Q: What does PBEsol give for the Au-Cu-Sn compound AuCu5Sn2 in No. 38?
A: The ΔH_f is -0.02 eV/atom.

Task: estimate the r2SCAN result for Na2TeBr4I2 in No. 87.
Answer: ΔH_f -1.01 eV/atom

Task: estimate the r2SCAN result for GaAl4P5 (gallium aluminum phosphide) in No. 160.
Answer: ΔH_f -0.70 eV/atom

Q: What does HSE06 give for In3Al2N5 in I-4m2?
A: The ΔH_f is -0.48 eV/atom.

Task: estimate the MACE-MPA-0 (machine-learned potential) result for Co8N (cobalt nitride) in No. 225.
Answer: ΔH_f 0.07 eV/atom

Q: What does r2SCAN+D4 give for CuZnGaSe3 (copper zinc gallium selenide) in No. 8 (remark: doubtful: it includes the strain energy of another functional's geometry)?
A: The ΔH_f is -0.64 eV/atom.

Q: What does r2SCAN+SOC give for Mo4PdSi5 in P4/mmm?
A: The ΔH_f is -0.11 eV/atom.

Q: What does HSE06 give for Sc3As2Se in No. 71?
A: The ΔH_f is -1.72 eV/atom.

Q: What does PET-OMat-S (machine-learned potential) give for Cd4HgS3Te2 in No. 160?
A: The ΔH_f is -0.43 eV/atom.

Task: estimate the LDA result for K2NbRuO6 in P4/mmm (remark: doubtful: it includes the strain energy of another functional's geometry).
Answer: ΔH_f -2.23 eV/atom

Task: estimate the optB88-vdW result for Ru2NiAl3 in P4/mmm.
Answer: ΔH_f -0.68 eV/atom

Q: What does AM05 give for CaC4Se4 in No. 141?
A: The ΔH_f is 0.22 eV/atom.